With GGA-PBE, we obtain for potassium manganese telluride (KMnTe2) (I-4m2, #119) a volume of 33.6 Å³/atom.
Calculations on yttrium bismuth selenide (Y3BiSe6) (P21/m, #11) with r2SCAN+D4 yield a net magnetic moment of 0.00 μB/atom.
With r²SCAN, we obtain for scandium beryllium germanide (ScBe2Ge2) (P-3m1, #164) a volume of 15.8 Å³/atom.
With GGA-PBE, we obtain for europium germanide (Eu5Ge3) (I4/mcm, #140) a computed band gap of 0.00 eV.
Calculations on CaZnOS (P63mc) with r2SCANh yield a computed band gap of 4.07 eV. Experiment gives it a band gap of 3.7 eV (hexagonal).
Calculations on barium titanium iron arsenide (BaTiFeAs2) (P42/mmc, #131) with r²SCAN yield a density of 5.80 g/cm³, an energy above competing phases of 12 meV/atom, a cohesive energy of 4.38 eV/atom and a states at Fermi level of 0.37 per eV per atom.
Calculations on BaAc2Si2O8 (R-3) with r²SCAN yield a net magnetic moment of 0.00 μB/atom.
Calculations on LuCo2P2 (I4/mmm) with r²SCAN yield a volume of 13.2 Å³/atom.
With r²SCAN, we obtain for sodium zinc zirconium fluoride (NaZnZr2F11) (C2/m, #12) a net magnetic moment of 0.00 μB/atom.
With r2SCAN+rVV10, we obtain for potassium cobalt selenide (KCo2Se2) (I4/mmm, #139) a density of 5.14 g/cm³, an energy above competing phases of 18 meV/atom, a cohesive energy of 3.86 eV/atom and a states at Fermi level of 0.43 per eV per atom.
With HSE, we obtain for TcO(SO4) (C2/c, #15) a computed band gap of 2.10 eV.
Calculations on calcium metavanadate (C2/m, #12) with r2SCAN+U yield a volume of 14.2 Å³/atom.
Calculations on Sn2TeS6 (P-31m) with r2SCAN+rVV10 yield a net magnetic moment of 0.00 μB/atom.
Calculations on potassium silver barium sulfide (KAg3BaS3) (P-6c2, #188) with r2SCAN+rVV10 yield a net magnetic moment of 0.00 μB/atom.
With r²SCAN, we obtain for thorium niobium carbide (ThNb4C5) (R-3m, #166) a density of 8.88 g/cm³, an energy above competing phases of 84 meV/atom, a cohesive energy of 7.51 eV/atom and a states at Fermi level of 0.33 per eV per atom.
With HSE, we obtain for TlRh2SbO6 (P63/m) a computed band gap of 3.36 eV.
With GGA-PBE, we obtain for La3Pt2Sn3 intermetallic (Cmcm, #63) a formation energy of -0.98 eV/atom.
Calculations on Os2VAl intermetallic (Fm-3m, #225) with r²SCAN yield a density of 14.12 g/cm³, a cohesive energy of 6.70 eV/atom and a states at Fermi level of 0.165 per eV per atom.
Calculations on strontium rhenium nitride (SrReN3) (C2/c, #15) with GGA-PBE yield a density of 6.00 g/cm³, an energy above competing phases of -114 meV/atom and a cohesive energy of 5.59 eV/atom.
Calculations on NH4P (P21/c, #14) with r²SCAN yield a net magnetic moment of 0.00 μB/atom.
Calculations on ZrIBr (R-3, #148) with r2SCAN+rVV10 yield a density of 5.25 g/cm³, an energy above competing phases of 77 meV/atom, a cohesive energy of 4.18 eV/atom and a states at Fermi level of 0.00 per eV per atom.
With r²SCAN, we obtain for K3B6O10Cl (R3m) a density of 2.42 g/cm³, an energy above competing phases of -13 meV/atom and a cohesive energy of 6.03 eV/atom. Experiment gives it a density of 2.428 g/cm³ (calculated from X-ray cell, X-ray diffraction).
With r2SCAN+U, we obtain for CoMoO(PO4) (C2/c, #15) an energy above competing phases of 8 meV/atom.
Calculations on yttrium rhodium platinum silicide (Y2Rh3PtSi4) (P4/nmm, #129) with r²SCAN yield a density of 8.00 g/cm³, an energy above competing phases of 2 meV/atom, a cohesive energy of 6.09 eV/atom and a states at Fermi level of 0.39 per eV per atom.